When a C atom (in C3H7O2V; bonded to 3 H and C; one of 2 alike) of the adsorbed product of the step O-VO(OiPr)2* + H → O-VO(OiPr)* + iPrOH (earlier: VO(OiPr)3 binds at O-H and loses OiPr as iPrOH) on α-cristobalite SiO2(101) with 4.9 single silanols per nm² (coverage 0.61 per nm²) is calculated with r2SCAN ΔSCF on r2SCAN+rVV10 geometries (remark: not checked against measurements; the product may have lower forms), the core-level C 1s binding-energy shift (relative to C bonded to 3 H and C in gaseous VO(OiPr)3) is -0.37 eV, the initial-state part of the C 1s shift (relative to C bonded to 3 H and C in gaseous VO(OiPr)3) is 0.02 eV and the final-state (screening) part of the C 1s shift (relative to C bonded to 3 H and C in gaseous VO(OiPr)3) is -0.39 eV.